A Zn vacancy defect (VZn) in Zn₂GaO₂N (Cmc2₁) was studied in r²SCAN with HSE06 band edges, where its number of unpaired spins in charge state -1 equals 1 and its number of unpaired spins in charge state -2 equals 0.00.
Within r²SCAN+rVV10 with HSE06 band edges, a S vacancy defect (VS) in Cs₂Ni₃S₄ (P6₃/mmc) (Wyckoff 4e, x = 0, y = 0, z = 0.15) is found to have a number of unpaired spins in charge state +1 of 1, a number of unpaired spins in charge state 0 of 0.00 and a number of unpaired spins in charge state -1 of 1.
Zn-site Al (AlZn) in YZnPO (R3̄m) was studied in r²SCAN with HSE06 band edges, where its number of unpaired spins in charge state +1 equals 0.00, its number of unpaired spins in charge state 0 equals 1 and its number of unpaired spins in charge state -1 equals 0.00.
Within r²SCAN with HSE06 band edges, O-site C (CO) in orthorhombic-I hafnium(IV) oxide (8c lattice site at (0.13, 0.71, 0.37) in reduced coordinates) is found to have a number of unpaired spins in charge state +4 of 0.00, a number of unpaired spins in charge state +3 of 1, a number of unpaired spins in charge state +1 of 1, a number of unpaired spins in charge state 0 of 0.00, a number of unpaired spins in charge state -1 of 1 and a number of unpaired spins in charge state -2 of 0.00.
An O-on-S antisite (OS) in Y₂OS₂ (P2₁/c) (Wyckoff 4e, x = 0.18, y = 0.63, z = 0.58) was studied in r²SCAN with HSE06 band edges, where its number of unpaired spins in charge state +1 equals 1 and its number of unpaired spins in charge state 0 equals 0.00.
Bi-site Mg (MgBi) in KBi₄F₁₃ (I4̄) was studied in r²SCAN with HSE06 band edges (remark: further charges may be stable), where its number of unpaired spins in charge state 0 equals 1 and its number of unpaired spins in charge state -1 equals 0.00.
A Mg vacancy defect (VMg) in magnesium orthogermanate (Pnma) (Wyckoff site 4a, x = 0, y = 0, z = 0) was studied in r²SCAN with HSE06 band edges, where its number of unpaired spins in charge state -1 equals 1 and its number of unpaired spins in charge state -2 equals 0.00.
A Zr interstitial (Zrᵢ) in Mg₆ZrO₈ (Fm3̄m) was studied in r²SCAN with HSE06 band edges (remark: further charges may be stable; The perfect crystal gains by a distortion that a defect or a carrier set off in another calculation, so it is probably unstable at 0 K, and these numbers are for the undistorted form), where its number of unpaired spins in charge state +4 equals 0.00, its number of unpaired spins in charge state +3 equals 1, its number of unpaired spins in charge state +2 equals 2, its number of unpaired spins in charge state +1 equals 3 and its number of unpaired spins in charge state 0 equals 2.
A Cd-on-U antisite (CdU) in Na₄CdU₃N₈ (R3̄m) was studied in r²SCAN with HSE06 band edges (remark: further charges may be stable), where its number of unpaired spins in charge state -3 equals 1 and its number of unpaired spins in charge state -4 equals 0.00.
Within r²SCAN+rVV10 with HSE06 band edges, a Ti interstitial (Tiᵢ) in FeOCl-type titanium nitride bromide (remark: further charges may be stable) is found to have a number of unpaired spins in charge state +4 of 0.00 and a number of unpaired spins in charge state +3 of 1.
Within r²SCAN+rVV10 with HSE06 band edges, P vacancy in rock-salt LaP (Fm-3m) (remark: further charges may be stable; Its formation energy is below zero at every Fermi level, so either the crystal takes up this defect in bulk, or a competing phase that would limit it isn't listed) is found to have a number of unpaired spins in charge state +3 of 0.00 and a number of unpaired spins in charge state +2 of 1.
Within r²SCAN with HSE06 band edges, O vacancy in Hf2ON2 (P1) (site 1a at 0.56 0.03 0.78) (remark: further charges may be stable) is found to have a number of unpaired spins in charge state +2 of 0.00, a number of unpaired spins in charge state +1 of 1 and a number of unpaired spins in charge state 0 of 0.00.
Within r²SCAN with HSE06 band edges, a La vacancy defect (VLa) in orthorhombic lanthanum yttriate (Pnma) (remark: further charges may be stable) is found to have a number of unpaired spins in charge state +2 of 1, a number of unpaired spins in charge state +1 of 0.00, a number of unpaired spins in charge state -1 of 0.00, a number of unpaired spins in charge state -2 of 1 and a number of unpaired spins in charge state -3 of 0.00.
Interstitial H in InGaS3 (Cmc21) was studied in r²SCAN+rVV10 with HSE06 band edges, where its number of unpaired spins in charge state +1 equals 0.00, its number of unpaired spins in charge state 0 equals 1 and its number of unpaired spins in charge state -1 equals 0.00.
Substitutional Al (AlC) in carbon (Fd3̄m) was studied in r²SCAN with HSE06 band edges, where its number of unpaired spins in charge state +1 equals 2, its number of unpaired spins in charge state 0 equals 1 and its number of unpaired spins in charge state -1 equals 0.00.
A Mg vacancy defect (VMg) in magnesium heptaboride (Imma) (Wyckoff 4e, x = 0, y = 0.25, z = 0.63) was studied in r²SCAN with HSE06 band edges, where its number of unpaired spins in charge state 0 equals 0.00, its number of unpaired spins in charge state -1 equals 1 and its number of unpaired spins in charge state -2 equals 0.00.
O-site C (CO) in Na₂PdP₂O₇ (C2/c) (Wyck. 8f, x/a = 0.11, y/b = 0.22, z/c = 0.01) was studied in r²SCAN with HSE06 band edges, where its number of unpaired spins in charge state +1 equals 1, its number of unpaired spins in charge state 0 equals 0.00 and its number of unpaired spins in charge state -1 equals 1.
Within r²SCAN with HSE06 band edges, a Mg-on-Sb antisite (MgSb) in Mg₄Sb₂O₉ (P3̄c1) (remark: further charges may be stable) is found to have a number of unpaired spins in charge state -1 of 2, a number of unpaired spins in charge state -2 of 1 and a number of unpaired spins in charge state -3 of 0.00.
Within r²SCAN+rVV10 with HSE06 band edges, a F interstitial (Fᵢ) in bismuth(V) fluoride (I4/m) is found to have a number of unpaired spins in charge state +1 of 0.00, a number of unpaired spins in charge state 0 of 1 and a number of unpaired spins in charge state -1 of 0.00.
Within r²SCAN with HSE06 band edges, an In interstitial (Inᵢ) in In₂MoO₆ (P4₂/mnm) (remark: further charges may be stable) is found to have a number of unpaired spins in charge state +3 of 0.00 and a number of unpaired spins in charge state +2 of 1.